Computed values

Cd3GeIn2O8 [No. 8] by SevenNet-0+D3(BJ) (machine-learned potential) → K0 114 GPa
W5Mo3 [P2] by EAM (force field) → K0 298 GPa
α-Ti [P63/mmc] by spline MEAM (force field) → K0 113 GPa [measured: bulk modulus 107.3 GPa (α (hcp), 298 K, derived from measured elastic constants)]
Mo2N3W [No. 187] by PET-OMat-S (machine-learned potential) → K0 348 GPa
ordered Zn0.5Hg0.5Se0.5Te0.5 [No. 160] by Stillinger-Weber (force field) → K0 55 GPa
InAlNSb [P3m1] by PBE+D3(BJ) → K0 69 GPa
MoNbRu4Ti2 [No. 47] by PET-MAD-S 1.6 (machine-learned potential) → K0 182 GPa
PtCuIn [F-43m] by GGA-PBEsol → K0 134 GPa
Al2NP [P3m1] by PET-OMAD-S (machine-learned potential) → K0 109 GPa
La6AlSn [P4/mmm] by PET-OMat-S (machine-learned potential) → K0 39 GPa
Hf3N5Nb2 [No. 166] by PET-OMat-S (machine-learned potential) → K0 262 GPa
NiPb2 [No. 58] by PET-OMat-S (machine-learned potential) → K0 49 GPa